DFT results

Ti₆AgAu intermetallic (F4₁32, no. 210), SL with (m, n) = (2, 2) by PBEsol → density of states N(E) averaged over approximately E_F ± 0.4 eV 1.149 states/eV per atom
Ca₄Ge₂LaLuN₂ (P4/mmm, no. 123), SL with (m, n) = (1, 1) by PBEsol → density of states N(E) averaged over approximately E_F ± 0.4 eV 0.083 states/eV per atom, G_H 58.81 GPa, modulus of elasticity (Hill average) 139.0 GPa, C11 154.0 GPa, C12 23.81 GPa, C13 31.95 GPa